{"compound": "CsLiCdO2", "space_group": "P-1", "system": "(010) surface, 22.5 Å film", "method": "HSE06", "average nearest-neighbor distance ⟨d_NN⟩ [Å]": 2.242, "z_max − z_min of the slab's atomic positions [Å]": 21.16, "shortest nearest-neighbor distance [Å]": 1.913}
{"compound": "Zn3Ru2OsF18", "space_group": "P3", "method": "LDA", "largest local magnetic moment (spin contribution) [Bohr magnetons]": 1.633}
{"compound": "Mg3Y2Au4", "space_group": "P-3m1", "system": "(10-10) surface, 8.2 Å film", "method": "r2SCAN", "remark": "doubtful", "average DOS within approximately ±0.2 eV of the Fermi level [states/eV per atom]": 0.560}
{"compound": "Fe7Co2", "space_group": "P-3m1", "system": "(0001) surface, 21.8 Å film", "method": "PBEsol", "vacuum work function [eV]": 4.05}
{"compound": "FrGaP", "space_group": "Immm", "system": "(100) surface, 7.7 Å film", "method": "PBEsol", "E_vac − E_CBM [eV]": 2.58}
{"compound": "Au6In2Sn", "space_group": "C2/m", "system": "(010) surface, 8.0 Å film", "method": "HISS", "remark": "doubtful", "average DOS within approximately ±0.2 eV of the Fermi level [states/eV per atom]": 0.267}
{"compound": "Ba3CrO5", "space_group": "I4/mcm", "system": "neutral Cr vacancy, 36-atom cell", "method": "EV93", "net spin magnetization integrated over the cell [Bohr magnetons]": 2, "largest local magnetic moment (spin contribution) [Bohr magnetons]": 0.888}
{"compound": "Ag2Te2S", "space_group": "C2/m", "system": "(010) surface, 8.5 Å film", "method": "PBEsol", "average DOS within approximately ±0.2 eV of the Fermi level [states/eV per atom]": 0.359}
{"compound": "Ga2AlN2P", "space_group": "Imm2", "system": "(100) surface, 5.1 Å film", "method": "PBEsol", "E_vac − E_VBM [eV]": 5.41}
{"compound": "CdZnS2", "space_group": "Cm", "method": "PBEsol", "unit cell dimension a [Å]": 6.818, "lattice constant b [Å]": 3.939, "unit cell dimension c [Å]": 13.07, "crystal density [g/cm3]": 4.578, "average nearest-neighbor distance ⟨d_NN⟩ [Å]": 2.390, "average distance d_avg from S to the 4 nearest atoms [Å]": 2.428}
{"compound": "Ti5V3C4", "space_group": "Cm", "system": "neutral carbon vacancy (Vac_C) (site 3 of 4), 36-atom cell, from the pure elements", "method": "MACE-MPA-0 (machine-learned potential)", "E_form [eV]": 2.38}
{"compound": "CaLa2Ru", "space_group": "C2/m", "system": "(100) surface, 18.8 Å film", "method": "HSE12", "average DOS within approximately ±0.2 eV of the Fermi level [states/eV per atom]": 0.476}
{"compound": "Y4GaAu3", "space_group": "Cm", "method": "PET-OMAD-S (machine-learned potential)", "B_0 [GPa]": 78}
{"compound": "A15 Nb3Sn", "space_group": "Pm-3n", "system": "Na substituting for Sn, 25% Na", "method": "vdW-DF3-opt1", "average DOS within approximately ±0.4 eV of the Fermi level [states/eV per atom]": 1.215}
{"compound": "ScSe5", "space_group": "Cmcm", "system": "sheet, 2 layers", "method": "HSE06+D3(BJ)", "remark": "doubtful", "average DOS within approximately ±0.2 eV of the Fermi level [states/eV per atom]": 0.236}
{"compound": "Cs2SbOF5", "space_group": "I4mm", "method": "PBEsol", "B_0 [GPa]": 14}
{"compound": "Mg2SnZnO4", "space_group": "Pm", "system": "aluminum substitutional on tin (Al_Sn), 1 in 4", "method": "HSE06", "theoretical maximum bandgap in the neighbourhood of the Fermi energy [eV]": 2.466, "theoretical gap between the highest occupied and lowest unoccupied levels [eV]": 0.000}
{"compound": "SrPdSi3", "space_group": "I4mm", "system": "arsenic substitutional on silicon (As_Si) (5-fold site), 1 in 27", "method": "HSE06", "average DOS within approximately ±0.4 eV of the Fermi level [states/eV per atom]": 0.277}
{"compound": "TaRhSi", "space_group": "Pnma", "system": "silver substitutional on rhodium (Ag_Rh), 12.5% Ag", "method": "r2SCAN", "average DOS within approximately ±0.4 eV of the Fermi level [states/eV per atom]": 0.358}
{"compound": "Pd7Ag5", "space_group": "Pmm2", "system": "Li substituting for Pd (site 1 of 5), 1 in 21", "method": "HSE06", "average DOS within approximately ±0.4 eV of the Fermi level [states/eV per atom]": 0.425}
{"compound": "Ge2SSe", "space_group": "Pmc21", "system": "sheet, 2 layers", "method": "SCAN", "hole effective mass (harmonic mean over directions) [mₑ]": 0.450}
{"compound": "Cs5AgBr4", "space_group": "I4/mmm", "system": "(110) surface, 14.5 Å film", "method": "r2SCAN", "average nearest-neighbor distance ⟨d_NN⟩ [Å]": 3.634, "z_max − z_min of the slab's atomic positions [Å]": 11.47, "shortest nearest-neighbor distance [Å]": 3.615}
{"compound": "Pb2CdHgSn4Se8", "space_group": "P2/m", "method": "TASK", "average DOS within approximately ±0.4 eV of the Fermi level [states/eV per atom]": 0.180}
{"compound": "V5RuSi2", "space_group": "P-4m2", "system": "aluminum substitutional on silicon (Al_Si), 1 in 8", "method": "HSE06", "substitutional energy [eV]": 1.16}